Simulation summary

Calculations on tetragonal ordered CdSe0.5Te0.5 (P-4m2) (-1.5% [001] uniaxial strain) with HSE06 yield a calculated minimum direct band gap of 1.349 eV, an E(ε) − E(0) of 0.567 meV per atom and a stress along the uniaxial loading direction (positive for tension) of -0.375 GPa.
Calculations on Cs2RbTlCl4 (I4/mmm) (+2% uniaxial strain along [001]) with r2SCAN0 yield a cell volume per atom of 39.4 Å^3/atom.
With HSE06+BSE, we obtain for rhombohedral Ba2I6RbTl (R3) a binding energy of the first direct exciton of 0.926 eV, an E_opt (first bright exciton) of 3.905 eV and a refractive index at 589 nm including excitonic effects of 2.132.
Calculations on monoclinic AgAuPd2 (P2/m) with LDA yield a mean density of states in a window of roughly ±0.4 eV centred on EF of 0.699 states/eV per atom.
With LDA, we obtain for hexagonal AsC2SiTa4 (P-6m2) a mean density of states in a window of roughly ±0.2 eV centred on EF of 0.279 states/eV per atom.
Calculations on tetragonal AuNi2Si (I4/mcm) with r2SCAN yield a heat of formation of -0.18 eV atom⁻¹.
Calculations on rhombohedral NiTa2Ti3 (R-3m) with PBEsol yield a (ρλ)_ab of 15.59 10⁻¹⁶ Ω m², a bulk resistivity × MFP, c direction of 9.673 10⁻¹⁶ Ω m², a Voigt-Reuss-Hill Poisson ratio ν_VRH of 0.321, a polycrystalline longitudinal sound velocity of 5.046 km/s, a vt (polycrystal) of 2.593 km/s and a Debye temperature ΘD from the average sound velocity of 345.1 K.
Calculations on HgZn4Te5 (R3m) (+1.5% uniaxial strain along [1-100]) with HSE06 yield a calculated Eg of 1.22 eV.